DFT results

Formula, Functional, Remark, Result
Zr26.4Al8.3O65.3 glass, r2SCAN+rVV10, a learned potential made the glass; this method failed its lab check; its conductivities tend to be low, harmonic (Allen-Feldman) thermal conductivity at 600 K 1.22 W m-1 K-1
amorphous Si64Mg27Ca9 oxynitride with 23% N, r2SCAN+rVV10, a learned potential made the glass; this method failed its lab check; its conductivities tend to be low, thermal conductivity at room temperature from Allen-Feldman theory 1.04 W m-1 K-1; 300 K thermal diffusivity 0.492 mm²/s
Hf24.3Si9O66.7 glass, r2SCAN+rVV10, a learned potential made the glass; this method failed its lab check; its conductivities tend to be low, harmonic (Allen-Feldman) thermal conductivity at 100 K 0.348 W m-1 K-1; harmonic (Allen-Feldman) thermal conductivity at 150 K 0.474 W m-1 K-1; harmonic (Allen-Feldman) thermal conductivity at 200 K 0.569 W m-1 K-1; harmonic (Allen-Feldman) thermal conductivity at 250 K 0.640 W m-1 K-1; harmonic (Allen-Feldman) thermal conductivity at 400 K 0.759 W m-1 K-1; harmonic (Allen-Feldman) thermal conductivity at 500 K 0.798 W m-1 K-1
Al39.7Si4.9O27.7N27.7 glass, r2SCAN+rVV10, a learned potential made the glass; this method failed its lab check; its conductivities tend to be low, thermal conductivity at room temperature from Allen-Feldman theory 1.51 W m-1 K-1; 300 K thermal diffusivity 0.642 mm²/s
amorphous Al67Si18Bi15 oxide, r2SCAN+rVV10, a learned potential made the glass; this method failed its lab check; its conductivities tend to be low, harmonic (Allen-Feldman) thermal conductivity at 600 K 1.22 W m-1 K-1
amorphous ZrLaOx (Zr:La = 70:30), r2SCAN+rVV10, a learned potential made the glass, Cahill-Pohl lower limit to the thermal conductivity at room temperature 0.94 W m-1 K-1; Cahill-Pohl minimum thermal conductivity at high temperature 1.1 W m-1 K-1; longitudinal acoustic velocity 5.44 km s⁻¹; S-wave velocity 2.77 km s⁻¹
Ta19.6Pb12.2Nb2O66.2 glass, r2SCAN with HSE06's shift, a learned potential made the glass, theoretical Tauc bandgap Eg 4.051 eV; n (λ = 633 nm) 2.159
amorphous Zr42Al28Si21Cu9, r²SCAN, a learned potential made the glass, mass per unit volume 5.276 g/cc; mean coordination number (MCN) 11.81; average bond length 2.936 Å; energy of formation from the elements -0.467 eV atom⁻¹
Hf31.4Ta1.7O66.9 glass, r²SCAN, a learned potential made the glass, static k value 19.603
amorphous Hf56La27Si17 oxynitride with 34% N, r2SCAN+rVV10, a learned potential made the glass, ion-clamped dielectric constant 4.92; ε_static 22.2
amorphous Sb48Ge13Ga8Te31, r2SCAN with HSE06's shift, a learned potential made the glass, n (λ = 1550 nm) 5.349
amorphous Ge23Te66Se11, r2SCAN+rVV10, a learned potential made the glass; this method failed its lab check; its conductivities tend to be low, harmonic (Allen-Feldman) thermal conductivity at 100 K 0.119 W m-1 K-1; harmonic (Allen-Feldman) thermal conductivity at 150 K 0.123 W m-1 K-1; harmonic (Allen-Feldman) thermal conductivity at 200 K 0.125 W m-1 K-1; harmonic (Allen-Feldman) thermal conductivity at 250 K 0.125 W m-1 K-1; harmonic (Allen-Feldman) thermal conductivity at 400 K 0.126 W m-1 K-1; harmonic (Allen-Feldman) thermal conductivity at 500 K 0.126 W m-1 K-1
In33.5Sn2.4Ga2Zn2O60.1 glass, r2SCAN+rVV10, a learned potential made the glass, ion-clamped dielectric constant 4.51; ε_static 16.4
amorphous In83Zn17 oxide, r2SCAN with HSE06's shift, a learned potential made the glass, n (λ = 633 nm) 2.171
"germanium-silicon-antimony-tellurium glass (25 at.% Ge, 7 at.% Si, 20 at.% Sb and 48 at.% Te)", r2SCAN+rVV10, a learned potential made the glass, "cv (harmonic, 500 K) 0.233 kJ/(kg K); cv (harmonic, 600 K) 0.234 kJ/(kg K)"
Ti14.5La10.4Ta7.1Nb1.7O66.4 glass, r2SCAN+rVV10, a learned potential made the glass, mass per unit volume 5.823 g/cc; elastic modulus (E) 98.884 GPa; mean cation coordination number 6.319; average bond length 2.164 Å; energy of formation from the elements -3.413 eV atom⁻¹